Calculated properties

At the rev-vdW-DF2 level, a layer of atomic F on the Si-terminated tetragonal WSi2(112) surface (F areal density 4.8 atoms nm⁻²) (remark: this method missed its lab check on pure metals) shows a mean adsorption energy per F atom (F taken from gaseous HF minus ½ H2, negative if exothermic) of -1.71 eV.
According to RPBE on rescaled rev-vdW-DF2 geometries, an atomic F overlayer on Mo(100) (F areal density 10.1 atoms nm⁻²) (remark: the same calculation in rev-vdW-DF2 missed its lab check on pure metals) has a mean adsorption energy per F atom (F taken from gaseous HF minus ½ H2, negative if exothermic) of -1.30 eV.